| Crystal | Symmetry | System | Method | Theoretical bandgap [eV] |
|---|---|---|---|---|
| η-Mn3N2 | - | -0.8% uniaxial strain parallel to [001] | PBEsol+DMFT | 0.00 |
| AlAs2Ga3N2 | Cm, monoclinic | - | DFT-HSE06 | 0.00 |
| Al5N2PSb2 | Imm2, orthorhombic | - | DFT-HSE06 | 0.00 |
| HgMg3Te4 | P-43m, cubic | P = 6 GPa | WC | 1.30 |